Calculated properties

At the optB88-vdW level, a freestanding sheet of Bi2CdS6Sn shows a heat of formation of -0.29 eV per atom.
At the optB88-vdW level, a freestanding sheet of Bi2SSb2Te5 shows a heat of formation of -0.14 eV per atom.
At the DFT-PBE level, NbO8TaV2 (Imm2, No. 44) shows a heat of formation of -2.58 eV per atom.
At the DFT-PBE level, HfO8TiZr2 (P-4m2, No. 115) shows a heat of formation of -3.24 eV per atom.
According to PBE+U, BaCoO7P2 (P-1, No. 2) has a heat of formation of -2.78 eV per atom.
According to DFT-PBE, Al4As2NP (R3m, No. 160) has a heat of formation of -0.46 eV per atom.
At the MACE-MPA-0 (machine-learned potential) level, ordered Mg0.75Zn0.25O (C2/c, No. 15) shows a heat of formation of -2.49 eV per atom.
According to SevenNet-l3i5 (machine-learned potential), CaLaNa3Se4 (P-43m, No. 215) has a heat of formation of -1.34 eV per atom.
At the PBE+U level, FeLuO7Zn4 (P63/mmc, No. 194) shows a heat of formation of -2.19 eV per atom.
At the DFT (LDA) level, Ge4SSeTe2 (C2/m, No. 12) (remark: doubtful: it includes the strain energy of another functional's geometry) shows a heat of formation of -0.15 eV per atom.
At the DFT-PBEsol level, HfTaFe4 (P63mc) (remark: doubtful: it includes the strain energy of another functional's geometry) shows a heat of formation of -0.26 eV per atom.
According to DFT (r2SCAN), LaPdGa6 (P4/mmm) (remark: doubtful: it includes the strain energy of another functional's geometry) has a heat of formation of -0.58 eV per atom.
At the PET-OMAD-S (machine-learned potential) level, skutterudite Os4Sb12Sr shows a heat of formation of -0.14 eV per atom.
At the DFT-PBE level, CuInO8W2 (P2, No. 3) shows a heat of formation of -1.83 eV per atom.
At the rVV10 level, ScB3N4 (Amm2) shows a heat of formation of -0.59 eV per atom.
According to DFT (LDA), AsCl4N2P (Cm, No. 8) (remark: doubtful: it includes the strain energy of another functional's geometry) has a heat of formation of -0.50 eV per atom.
At the RPBE level, NaSH (Pbcm) shows a heat of formation of -0.70 eV per atom. Experimentally, NaSH (R-3m) has a formation enthalpy of -238.9 kJ/mol (298.15 K).
According to DFT (r2SCAN), C2MgTl2 (P-3m1, No. 164) (remark: doubtful: it includes the strain energy of another functional's geometry) has a heat of formation of 1.23 eV per atom.
According to DFT-PBE, CdO6Sn2Zn (R3, No. 146) has a heat of formation of -1.46 eV per atom.
At the DFT (r2SCAN) level, Al5Co2Pt3 (Cmmm, No. 65) (remark: doubtful: it includes the strain energy of another functional's geometry) shows a heat of formation of -0.81 eV per atom.
According to r2SCAN+D3(BJ), AgCsF2 (R-3m, No. 166) (remark: doubtful: it includes the strain energy of another functional's geometry) has a heat of formation of -1.95 eV per atom.
According to revTPSS, MgCdS2 (P4/mmm) (remark: doubtful: it includes the strain energy of another functional's geometry) has a heat of formation of -1.02 eV per atom.
According to DFT-PBEsol, OPtSeZn (R3m, No. 160) has a heat of formation of -0.44 eV per atom.
At the DFT-PBE level, As3Ga3InSb (Pmm2, No. 25) shows a heat of formation of -0.25 eV per atom.
According to r2SCAN+D3(BJ), Zn3Cu2O4Cl2 (I4/mmm) has a heat of formation of -0.85 eV per atom.
According to DFT-PBE, a freestanding sheet of ordered W0.5Mo0.5Te2 has a heat of formation of -0.17 eV per atom.
At the vdW-DF-C09 level, SnGeTe4 (P-3m1) shows a heat of formation of -0.09 eV per atom.
At the PET-OMat-S+D3(BJ) (machine-learned potential) level, AlAs6B5 (Amm2, No. 38) shows a heat of formation of 0.55 eV per atom.
According to PET-OMAD-S (machine-learned potential), AlAsInSb (P3m1, No. 156) has a heat of formation of -0.16 eV per atom.
According to DFT-PBE, InAlO3 (R3c) (remark: doubtful: it includes the strain energy of another functional's geometry) has a heat of formation of -2.19 eV per atom.
At the DFT (LDA) level, Ag3BiS3 (R3c, No. 161) (remark: doubtful: it includes the strain energy of another functional's geometry) shows a heat of formation of -0.15 eV per atom.
At the DFT-PBEsol level, MgCd3Zn2Te6 (P3m1) shows a heat of formation of -0.44 eV per atom.